Simulation summary

Mg2Cd2STe3 [Cm], -3.6% (001) biaxial strain, out-of-plane dimension fixed
functional: r2SCAN meta-GGA
ΔE vs. the undeformed cell: 26.34 meV/atom
average in-plane stress (tensile positive): -3.988 GPa

PdGaIn4 [P4/mmm]
functional: HSE06 hybrid DFT
remark: doubtful: it includes the strain energy of another functional's geometry
ΔHf: -0.27 eV atom⁻¹

HgPdAu6 [I4/mmm]
functional: BLYP
cell volume per atom: 19.4 Å³/atom

GaAlBAs3 [C222_1]
functional: r2SCAN meta-GGA
lowest q = 0 optical phonon frequency ν_opt (minus sign if imaginary): 92.44 cm^-1
lattice thermal conductivity (κxx + κyy + κzz)/3 at room temperature: 40.32 W/(m K)
lattice thermal conductivity (κxx + κyy + κzz)/3 at room temperature with one isotope per element: 41.19 W/(m K)

NiGaO3 [P6_3/mmc], -1% (11-20) biaxial strain
functional: HSE06 hybrid DFT
total magnetic moment per atom: 0.20 μ_B/atom

Ag2AlBTe3Se [P1]
functional: r2SCAN meta-GGA
polycrystalline longitudinal sound velocity: 3.790 km s⁻¹
speed of sound (shear waves, polycrystal): 1.877 km s⁻¹
Debye temperature from elastic constants: 211.7 K

ferroelectric orthorhombic HfO2, P = 2.5 GPa
functional: TASK
calculated energy gap: 5.80 eV
experiment: HfO2 (phase not stated) at ambient pressure: band gap 6.0 eV

NbB4 [P6_3/mmc]
functional: DFT-LDA
ΔHf: -0.24 eV atom⁻¹

ScInSb2Se2Te4 [Pm]
functional: DFT-LDA
mean density of states in a window of roughly ±0.2 eV centred on EF: 0.131 states/eV per atom

Ni4AgSb [C2/m]
functional: HSE06 hybrid DFT
ΔHf: 0.08 eV atom⁻¹

Cs2SrH4 [I4/mmm]
functional: r2SCAN meta-GGA
mass density: 3.232 g/cm^3
mean NN distance: 2.623 Å
cell parameter a: 4.822 Å
lattice parameter c: 15.80 Å
average Sr-site bond length (6 nearest neighbors): 2.433 Å

SrCaRh2Zn [Imm2]
functional: DFT (PBEsol)
calculated energy gap: 0.00 eV